Simulation summary

HSE06 run on charge-compensated Mn-doped tetragonal ZrO2 (P42/nmc) with Mn on 6.25% of cation sites and vacancies on 3.12% of O sites, 0 GPa, Zr30Mn2O62 quasirandom supercell, single configuration (remark: not checked against measurements) finished: calculated band gap (counting any defect levels) = 4.13 eV
B2GP-PLYP-D3(BJ)//ωB97X-D3(BJ) run on gas-phase dissociative ionization e⁻ + TiCpH3 → TiCpH2 + H⁺ + 2 e⁻ (remark: not checked against measurements) finished: thermochemical threshold energy at 0 K = 15.98 eV
HSE06 ΔSCF on r2SCAN+rVV10 geometries run on a-Al2O3 (7.2 OH/nm²), C atom (bonded to 3 H and C) of intact adsorbed BuOH, coverage 0.90 × 10¹⁴ cm⁻² (remark: one small patch, and a learned potential made the glass; the surface is metastable, as it has a lower form) finished: core-level C 1s binding energy (from the vacuum level of the adsorbate-free surface, calibrated to one measured line) = 290.13 eV
r2SCAN ΔSCF on r2SCAN+rVV10 geometries run on clean monoclinic ZrO2(-111) surface, C atom (bonded to O and 2 C) of intact adsorbed acetylacetone (enol), coverage 0.75 × 10¹⁴ cm⁻² (remark: its lab check passed, but had no case like this; at best metastable, as a reacted form is lower) finished: core-level C 1s binding energy (from the vacuum level of the adsorbate-free surface, calibrated to one measured line) = 291.10 eV
HISS run on hydrogen interstitial near the heterointerface of an amorphous HfO2 film on amorphous InGa3Zn2O8, 0.9 Å from interface 2 in a-InGa3Zn2O8, bonded to 1 O for q = +1 and to 1 Hf + 2 Zn for q = -1, EF at the VBM of a-InGa3Zn2O8, relative to H2 molecules (remark: one site in one model; not checked against measurements) finished: formation energy (charge +1) = -3.61 eV, formation energy (charge -1) = 4.63 eV
r2SCAN+rVV10 run on amorphous Si2N2O with 1.7 NH2, 3.4 OH and 3.4 NH per nm², reaction O-[C3H9Si]* + MoO2Cl2 → O-MoOCl2(O[C3H9Si])* at a full inhibitor layer of (dimethylamino)trimethylsilane (bound by SiMe3(NMe2) + H* → SiC3H9* + C2H7N; 2.5 per nm²), less one molecule per cell,, 1.18 nm² cell (remark: not checked against measurements; an unconfirmed saddle; its edge-sharing tetrahedra may be unusually reactive; one patch of a glass that a learned potential made; the slab has a lower form) finished: transition-state energy (relative to the separated reactants) = 1.03 eV, activation barrier (from the adsorbed state) = 2.20 eV
rev-vdW-DF2//r2SCAN+rVV10 run on amorphous TiO2 with 4.1 OH per nm², reaction [C6H6N]* + MoCl5 → Cl* + [C6H6N]MoCl4 at a full inhibitor layer of aniline (bound by aniline + OH* → C6H6N* + H2O; 2.7 per nm²), less one molecule per cell,, 1.46 nm² cell (remark: not checked against measurements; in the adsorbed product the ligand only bridges to the surface; one patch of a glass that a learned potential made) finished: reaction energy (from the separated reactants to the adsorbed products) = -1.57 eV
rev-vdW-DF2//r2SCAN+rVV10 run on Si0.5Ge0.5(100) (2×1) reconstruction with one H on each atom of the dimers, etch step F2(g) → F (on a further Si) + F (on the site's own Si and its neighbour Ge), with the surface's Si-Ge (the named bond) parted (the first reaction of F2 near the Si-Ge dimer bond of (*Ge)(*GeH)(*Si)SiH), Si site, starting bonds (Å): H 1.49, Si 2.36, Ge 2.40, Ge 2.45, cell 1.22 nm² (remark: not checked against measurements; one random arrangement of the alloy) finished: reaction energy (from the separated reactants to the product) = -5.83 eV
HSE06 on r2SCAN+rVV10 geometries run on rs-MgO (16-f.u. supercell, 2 Mg replaced with Be), fully optimized lattice, most stable atomic arrangement found (remark: not checked against measurements) finished: energy relative to 0.875 rock-salt MgO + 0.125 wurtzite BeO = 181.1 meV per formula unit
r2SCAN run on 4H-SiC, point defect Re_C, site 2a, first coordination shell 4 × Si, average site–Si distance 1.89 Å finished: distance from the Re atom to its nearest neighbour, C (charge +3) = 2.25 Å, displacement of the Re atom from the lattice site (charge +3) = 0.96 Å, distance from the Re atom to its nearest neighbour, Si (charge +2) = 2.24 Å, displacement of the Re atom from the lattice site (charge +2) = 0.93 Å, distance from the Re atom to its nearest neighbour, Si (charge +1) = 2.21 Å, displacement of the Re atom from the lattice site (charge +1) = 0.93 Å
LAK on r2SCAN geometries run on amorphous InGaZnO_x (In/Ga/Zn molar ratio 1/1/4), O atom (bonded to 1 In and 3 Zn; 2.54 Å from the defect) at an O vacancy (charge +2; the missing O was bonded to 1 In and 3 Zn; nearest metals Zn at 2.0 Å, Zn at 2.3 Å, In at 2.4 Å, Zn at 2.6 Å and Zn at 3.3 Å) (remark: such values missed their lab check; a learned potential made the glass) finished: quadrupole coupling C_Q of ¹⁷O = 2.40 MHz
harmonic transition-state theory on rev-vdW-DF2 run on surface decomposition of CH3C(CH2)C(CH2)CH2* to CH2C(CH2)C(CH2)CH2* + H* on the Al termination of RuAl(100) (remark: this method missed its lab check on barriers; the barrier may be too low, as DFT didn't follow the whole path) finished: log10 of the forward rate constant in s⁻¹ (200 °C) = 3.5, log10 of the forward rate constant in s⁻¹ (300 °C) = 5.1, log10 of the forward rate constant in s⁻¹ (400 °C) = 6.3, log10 of the backward rate constant in s⁻¹ (300 °C, per site at unit coverages) = 2.8
r2SCAN run on amorphous In2O3, O atom (bonded to 4 In; 3.00 Å from the defect) at interstitial H (charge +1; as a hydroxyl; nearest metals In at 2.7 Å, In at 2.7 Å, In at 2.8 Å, In at 3.1 Å and In at 3.3 Å) (remark: such values missed their lab check; a learned potential made the glass; includes a lasting rearrangement of the glass) finished: quadrupole coupling C_Q of ¹⁷O = -3.22 MHz, field-gradient asymmetry η = 0.43
PBEsol ΔSCF on r2SCAN+rVV10 geometries run on clean (110) surface of molybdenum, C atom (in CH3; bonded to 3 H, and to 3 Mo of the surface) of the adsorbed product of the step Pt(MeCp)Me3 → Pt(MeCp)Me2* + Me*, coverage 0.89 × 10¹⁴ cm⁻² (remark: not checked against measurements; the product may have lower forms) finished: core-level C 1s binding-energy shift (relative to C bonded to 3 H and C in gaseous Pt(MeCp)Me3, after adding the adsorbate-free surface's work function) = -1.85 eV
transition-state theory on ωB97M-V//r2SCAN+rVV10 run on a-SiO2 (4.1 OH/nm²), reaction O-H* + Ru(tmm)(CO)3 → O-Ru(CO)3(tmm·H)* (Ru(tmm)(CO)3 = tricarbonyl(trimethylenemethane)ruthenium) at a full inhibitor layer of (dimethylamino)trimethylsilane (bound by SiMe3(NMe2) + H* → SiC3H9* + C2H7N; 2.8 per nm²), cell footprint 1.45 nm², gas pressure set to 10 Pa (remark: not checked against measurements; an unconfirmed saddle; one patch of a glass that a learned potential made; the slab has a lower form; with estimated vibrations) finished: Arrhenius activation energy of the reaction from the adsorbed state (250 °C) = 2.70 eV, log10 of the rate constant of the reaction from the adsorbed state in s⁻¹ (250 °C) = -14.1, log10 of the reverse rate constant in s⁻¹ (250 °C) = 4.2, log10 of the forward rate per site in s⁻¹, ignoring the reverse reaction (250 °C) = -22.8
transition-state theory on HSE06-D3(BJ)//r2SCAN+rVV10 run on a-Ta2O5 (4.7 OH/nm²), acetylacetone (enol) adsorbed, slab cell with a surface area of 1.27 nm² (remark: not checked against measurements; one patch of a glass that a learned potential made; the slab has a lower form) finished: Arrhenius activation energy of molecular desorption (250 °C) = 1.36 eV, log10 of the rate constant of molecular desorption in s⁻¹ (150 °C) = 2.8, log10 of the rate constant of molecular desorption in s⁻¹ (250 °C) = 5.9, log10 of the rate constant of molecular desorption in s⁻¹ (350 °C) = 8.0, log10 of the rate constant of molecular desorption in s⁻¹ (450 °C) = 9.5